Computed values

We ran r2SCAN meta-GGA on Mo2Y2O7 [Fd-3m] and found that its mass per unit volume is 5.91 g cm⁻³, its energy above the lowest-energy combination of other phases is 53 meV/atom, its cohesive energy is 6.48 eV per atom and its total DOS at the Fermi energy is 0.23 per eV per atom.
When the MgKAsO4(100) surface [P21] is calculated with r2SCAN meta-GGA, the IP is 6.32 eV.
When CuPr2S [Cmcm] is calculated with HSE06 hybrid DFT (remark: 4f levels left out), the calculated E_gap is 0.00 eV.
When a neutral O vacancy in LiTmSiO4 [Pnma] (O-rich) is calculated with r2SCAN meta-GGA, the energy of formation is 6.00 eV.
We ran r2SCAN meta-GGA on the Pd2MgLa2(211) surface [P4/mbm] and found that its vacuum work function is 2.98 eV.
When ordered Mg0.5Cd0.5Te [P-4m2] is calculated with r2SCAN, without spin-orbit coupling, averaged at 300 K, over all directions, the avg. mh* is 0.79 mₑ.
When the Ti5ZrN6(131) surface [C2/m] is calculated with the study of adsorption in HSE06 (starting from r2SCAN's structures), the hybrid-DFT (HSE06) adsorption energy for *H is -0.15 eV, the hybrid-DFT (HSE06) adsorption energy for *Cl is -2.23 eV and the HSE06 adsorption energy of H relative to that of Cl is 2.07 eV.
When KGdW2O8 [C2/c] is calculated with r2SCAN meta-GGA, the bulk elastic modulus is 100 GPa.